DFT results

Task: estimate the transition-state theory on r2SCAN+rVV10 result for H2 adsorbed on Si(100)-(2×1), with one H on each dimer atom, carrying the product of MoOCl4 → MoOCl3* + Cl* (opening one of the surface's Si-Si bonds) (1.18 nm² cell) (remark: not checked against measurements; the precursor's own reaction is doubtful).
Answer: log10(A_des / s⁻¹) for molecular desorption at 250 °C 12.6, decadic logarithm of the molecular desorption rate constant in s⁻¹ at 250 °C 13.0, decadic logarithm of the molecular desorption rate constant in s⁻¹ at 350 °C 12.9 and decadic logarithm of the molecular desorption rate constant in s⁻¹ at 450 °C 12.9

Task: estimate the transition-state theory on r2SCAN+rVV10 result for H2 adsorbed on AlN(0001), with NH2 on three in four of the top Al atoms and NH3 on the rest, carrying the product of Mo(PhEt)2 → Mo(PhEt)* + PhEt (1.00 nm² cell) (remark: not checked against measurements; its electronic state is in doubt; the polar slab has an unscreened field; the precursor's own reaction is doubtful).
Answer: log10(A_des / s⁻¹) for molecular desorption at 250 °C 12.0, decadic logarithm of the molecular desorption rate constant in s⁻¹ at 150 °C 12.2, decadic logarithm of the molecular desorption rate constant in s⁻¹ at 250 °C 12.2, decadic logarithm of the molecular desorption rate constant in s⁻¹ at 350 °C 12.1 and decadic logarithm of the molecular desorption rate constant in s⁻¹ at 450 °C 12.1

Q: What does transition-state theory on r2SCAN+rVV10 give for HfCl4 adsorbed on a full inhibitor layer of aniline (bound by aniline → C6H6N* + ½ H2; 3.3 per nm²) on clean (10-10) surface of ruthenium (0.92 nm² cell) (remark: not checked against measurements; r2SCAN+rVV10's magnetism here may be an artefact; with estimated vibrations)?
A: The log10(A_des / s⁻¹) for molecular desorption at 250 °C is 17.9.

Task: estimate the transition-state theory on r2SCAN+rVV10 result for H2 adsorbed on amorphous TiO2 with 4.1 OH per nm², carrying the product of O-H* + MoO2Br2 → O-MoO2Br* + HBr (1.46 nm² cell) (remark: not checked against measurements; one patch of a glass that a learned potential made; the precursor's own reaction is doubtful).
Answer: log10(A_des / s⁻¹) for molecular desorption at 250 °C 12.5, decadic logarithm of the molecular desorption rate constant in s⁻¹ at 150 °C 12.5, decadic logarithm of the molecular desorption rate constant in s⁻¹ at 250 °C 12.5, decadic logarithm of the molecular desorption rate constant in s⁻¹ at 350 °C 12.5 and decadic logarithm of the molecular desorption rate constant in s⁻¹ at 450 °C 12.5

Task: estimate the transition-state theory on r2SCAN+rVV10 result for H2 adsorbed on methylated amorphous SiO2 (a model of SiOCH), with 2.8 Si-CH3 and 1.4 OH per nm², carrying the product of O-H* + Mo(C6H6)2 → O-Mo(C6H6)(C6H6·H)* (1.45 nm² cell) (remark: not checked against measurements; one patch of a glass that a learned potential made; the slab may have a lower form).
Answer: log10(A_des / s⁻¹) for molecular desorption at 250 °C 12.5, decadic logarithm of the molecular desorption rate constant in s⁻¹ at 150 °C 12.9, decadic logarithm of the molecular desorption rate constant in s⁻¹ at 250 °C 12.8, decadic logarithm of the molecular desorption rate constant in s⁻¹ at 350 °C 12.8 and decadic logarithm of the molecular desorption rate constant in s⁻¹ at 450 °C 12.7

Task: estimate the transition-state theory on r2SCAN+rVV10 result for HfCl4 adsorbed on a full inhibitor layer of butanoic acid (bound by nPrCOOH → C4H7O* + O* + ½ H2; 4.0 per nm²) on clean (110) surface of tungsten (1.48 nm² cell) (remark: not checked against measurements; with estimated vibrations).
Answer: log10(A_des / s⁻¹) for molecular desorption at 250 °C 18.3

Task: estimate the transition-state theory on r2SCAN+rVV10 result for H2 adsorbed on a full inhibitor layer of pyridine (bound by pyridine → C5H4N* + ½ H2; 4.6 per nm²) on clean (110) surface of molybdenum (1.54 nm² cell) (remark: this method missed its lab check on layers' densities and losses).
Answer: log10(A_des / s⁻¹) for molecular desorption at 250 °C 12.6, decadic logarithm of the molecular desorption rate constant in s⁻¹ at 250 °C 12.9, decadic logarithm of the molecular desorption rate constant in s⁻¹ at 350 °C 12.8 and decadic logarithm of the molecular desorption rate constant in s⁻¹ at 450 °C 12.8

Task: estimate the transition-state theory on r2SCAN+rVV10 result for H2 adsorbed on Cu2O(100) with 5.6 bridging OH per nm² (a model of copper's native oxide), carrying the product of O-H* + RuCpEt(CO)2 → O-RuEt(CO)2* + CpH (1.43 nm² cell) (remark: not checked against measurements; the precursor's own reaction is doubtful).
Answer: log10(A_des / s⁻¹) for molecular desorption at 250 °C 12.7, decadic logarithm of the molecular desorption rate constant in s⁻¹ at 150 °C 12.7, decadic logarithm of the molecular desorption rate constant in s⁻¹ at 250 °C 12.7, decadic logarithm of the molecular desorption rate constant in s⁻¹ at 350 °C 12.7 and decadic logarithm of the molecular desorption rate constant in s⁻¹ at 450 °C 12.7

Task: estimate the transition-state theory on r2SCAN+rVV10 result for H2 adsorbed on a full inhibitor layer of pyridine (bound by pyridine → C5H4N* + ½ H2; 4.2 per nm²) on clean (111) surface of platinum (1.67 nm² cell) (remark: this method missed its lab check on layers' densities and losses).
Answer: log10(A_des / s⁻¹) for molecular desorption at 250 °C 12.6, decadic logarithm of the molecular desorption rate constant in s⁻¹ at 250 °C 13.0, decadic logarithm of the molecular desorption rate constant in s⁻¹ at 350 °C 12.9 and decadic logarithm of the molecular desorption rate constant in s⁻¹ at 450 °C 12.8

Task: estimate the transition-state theory on r2SCAN+rVV10 result for MoCl5 adsorbed on a full inhibitor layer of butanethiol (bound by BuSH → C4H9S* + ½ H2; 5.6 per nm²) on clean (110) surface of copper (1.08 nm² cell) (remark: not checked against measurements; the adsorbed precursor has a lower state, perhaps behind a barrier; the adsorbed precursor is ionized, so this holds only at about one per cell; with estimated vibrations).
Answer: log10(A_des / s⁻¹) for molecular desorption at 400 °C 16.8

Q: What does transition-state theory on r2SCAN+rVV10 give for MoCl5 adsorbed on a full inhibitor layer of diethyl sulfide (bound by Et2S → C2H5S* + C2H5*; 2.2 per nm²), less one molecule per cell, on clean (100) surface of TiN (1.78 nm² cell) (remark: not checked against measurements; its electronic state is in doubt; with estimated vibrations)?
A: The log10(A_des / s⁻¹) for molecular desorption at 400 °C is 19.3.

Task: estimate the transition-state theory on r2SCAN+rVV10 result for H2 adsorbed on amorphous Ta2O5 with 4.7 OH per nm², carrying the product of O-H* + MoOCl4 → O-MoOCl3* + HCl (1.27 nm² cell) (remark: not checked against measurements; one patch of a glass that a learned potential made; the precursor's own reaction is doubtful; the slab has a lower form).
Answer: log10(A_des / s⁻¹) for molecular desorption at 250 °C 12.9, decadic logarithm of the molecular desorption rate constant in s⁻¹ at 250 °C 13.0, decadic logarithm of the molecular desorption rate constant in s⁻¹ at 350 °C 13.0 and decadic logarithm of the molecular desorption rate constant in s⁻¹ at 450 °C 13.0

Q: What does transition-state theory on r2SCAN+rVV10 give for H2 adsorbed on hydroxylated monoclinic ZrO2(-111), with 4.5 bridging OH per nm², carrying the product of Ru(acac)2(CO)2 → Ru(acac)(CO)2* + acac* (1.33 nm² cell) (remark: not checked against measurements; the precursor's own reaction is doubtful)?
A: The log10(A_des / s⁻¹) for molecular desorption at 250 °C is 12.7, the decadic logarithm of the molecular desorption rate constant in s⁻¹ at 150 °C is 12.8, the decadic logarithm of the molecular desorption rate constant in s⁻¹ at 250 °C is 12.8, the decadic logarithm of the molecular desorption rate constant in s⁻¹ at 350 °C is 12.8 and the decadic logarithm of the molecular desorption rate constant in s⁻¹ at 450 °C is 12.7.

Task: estimate the transition-state theory on r2SCAN+rVV10 result for H2 adsorbed on amorphous WO3 with 4.1 OH per nm² (a model of tungsten's native oxide), carrying the product of MoO2(acac)2 → MoO2(acac)* + acac* (1.46 nm² cell) (remark: not checked against measurements; one patch of a glass that a learned potential made; the precursor's own reaction is doubtful).
Answer: log10(A_des / s⁻¹) for molecular desorption at 250 °C 12.7, decadic logarithm of the molecular desorption rate constant in s⁻¹ at 150 °C 12.9, decadic logarithm of the molecular desorption rate constant in s⁻¹ at 250 °C 12.8, decadic logarithm of the molecular desorption rate constant in s⁻¹ at 350 °C 12.8 and decadic logarithm of the molecular desorption rate constant in s⁻¹ at 450 °C 12.8

Q: What does transition-state theory on r2SCAN+rVV10 give for isopropoxodimethylaluminium adsorbed on a full inhibitor layer of (dimethylamino)trimethylsilane (bound by SiMe3(NMe2) + H* → SiC3H9* + C2H7N; 2.7 per nm²) on amorphous Al2O3 surface with an OH density of 7.2 nm⁻² (1.11 nm² cell) (remark: not checked against measurements; one patch of a glass that a learned potential made; the slab has a lower form; with estimated vibrations)?
A: The log10(A_des / s⁻¹) for molecular desorption at 250 °C is 21.8, the decadic logarithm of the molecular desorption rate constant in s⁻¹ at 150 °C is 6.3, the decadic logarithm of the molecular desorption rate constant in s⁻¹ at 250 °C is 9.3 and the decadic logarithm of the molecular desorption rate constant in s⁻¹ at 350 °C is 11.3.